Computed values

crystal  space group  system  functional  calculated minimum direct band gap [eV]
Au3Na2KSbP  R3m  -0.8% biaxial strain in the (0001) plane  SOGGA11-X  2.312
CaSrNI  P63mc  -  HSE06  3.202